First-principles data

We ran PBE on PtAgPb [Imma] (+0.75% shear strain between [010] and [100]) and found that its density of states within about 0.2 eV of the Fermi energy is 0.657 states/eV per atom, its E$_{strain}$ is 0.050 meV/atom and its τ$_{shear}$ is 0.105 GPa.